Simulation summary

r2SCAN + T-matrix and Boltzmann transport gives hafnium on the zinc site in ZnO (charge +2, no free-carrier scattering, 1e20 defects/cm³) (remark: this method missed its lab check on dopants that give free carriers; the defect's scattering is probably a little low; the change in the bonds probably reaches beyond the atoms calculated; the longest shear waves are probably too slow) a defect contribution to the mean phonon scattering rate at 0.5 THz of 1.2 ns⁻¹ and a defect contribution to the mean phonon scattering rate at 1 THz of 32 ns⁻¹.
PBEsol (partly with r2SCAN force constants) + T-matrix and Boltzmann transport gives substitutional carbon in Ge (neutral, 1e20 defects/cm³) (remark: the same calculation in r2SCAN missed its lab check; the host's gap nearly or wholly closes in this functional; sensitive to a small gap between the defect's levels) a defect contribution to the mean phonon scattering rate at 0.5 THz of 0.011 ns⁻¹, a defect contribution to the mean phonon scattering rate at 1 THz of 0.21 ns⁻¹, a defect contribution to the mean phonon scattering rate at 1.5 THz of 2.1 ns⁻¹, a defect contribution to the mean phonon scattering rate at 2 THz of 18 ns⁻¹, a defect contribution to the mean phonon scattering rate at 3 THz of 62 ns⁻¹ and a defect contribution to the mean phonon scattering rate at 4 THz of 14 ns⁻¹.
r2SCAN + T-matrix and Boltzmann transport predicts that scandium on the silicon site in 4H-SiC [P6₃mc] (4H polytype, quasi-cubic (k) Si site, charge -1, no free-carrier scattering, 1e20 defects/cm³) (remark: this method missed its lab check on dopants that give free carriers; the defect's scattering is probably a little low) has a defect contribution to the mean phonon scattering rate at 2 THz of 0.29 ns⁻¹, a defect contribution to the mean phonon scattering rate at 3 THz of 1.9 ns⁻¹, a defect contribution to the mean phonon scattering rate at 4 THz of 11 ns⁻¹, a defect contribution to the mean phonon scattering rate at 6 THz of 290 ns⁻¹, a defect contribution to the mean phonon scattering rate at 8 THz of 100 ns⁻¹ and a defect contribution to the mean phonon scattering rate at 12 THz of 62 ns⁻¹.
HSE06 (partly with r2SCAN force constants) + T-matrix and Boltzmann transport predicts that magnesium on the boron site in c-BN (charge +1, 2 unpaired electrons, no free-carrier scattering, 1e20 defects/cm³) (remark: the same calculation in r2SCAN missed its lab check on dopants that give free carriers; the defect's scattering is probably a little low; leaves out scattering by the defect's spin or reorientation; rough, as its spin state depends on the k-points) has a defect contribution to the mean phonon scattering rate at 3 THz of 0.46 ns⁻¹, a defect contribution to the mean phonon scattering rate at 4 THz of 1.8 ns⁻¹, a defect contribution to the mean phonon scattering rate at 6 THz of 19 ns⁻¹, a defect contribution to the mean phonon scattering rate at 8 THz of 370 ns⁻¹, a defect contribution to the mean phonon scattering rate at 12 THz of 110 ns⁻¹ and a defect contribution to the mean phonon scattering rate at 16 THz of 120 ns⁻¹.